DFT results

Task: estimate the r2SCAN result for SrIrPtAl2 intermetallic (P4/nmm, no. 129).
Answer: unscreened plasma energy of free electrons 4.48 eV, least unscreened plasma energy over polarisations 3.10 eV, lowest plasmon 14.12 eV, plasmonic quality −ε1/ε2 at 633 nm 0.28, sunlight absorbed by an opaque piece 39 % and daylight through a 10 nm film 24 %

Task: estimate the r2SCAN result for Ba3Cu2Sn4 intermetallic (C2/m, no. 12).
Answer: unscreened plasma energy of free electrons 2.62 eV, least unscreened plasma energy over polarisations 1.37 eV, lowest plasmon 10.43 eV, sunlight absorbed by an opaque piece 57 %, daylight through a 10 nm film 43 % and width of hyperbolic range 0.00 eV

Q: What does r2SCAN give for Ca6Pd5Pt intermetallic (Cmmm, no. 65)?
A: The unscreened plasma energy of free electrons is 3.86 eV, the lowest plasmon is 9.90 eV, the plasmonic quality −ε1/ε2 at 633 nm is 1.3, the sunlight absorbed by an opaque piece is 31 %, the daylight through a 10 nm film is 46 % and the width of hyperbolic range is 0.00 eV.

Task: estimate the r2SCAN result for Ca2IrCuAl4 intermetallic (Amm2, no. 38).
Answer: unscreened plasma energy of free electrons 4.16 eV, least unscreened plasma energy over polarisations 3.44 eV, lowest plasmon 14.35 eV, plasmonic quality −ε1/ε2 at 633 nm 0.32, sunlight absorbed by an opaque piece 40 % and daylight through a 10 nm film 36 %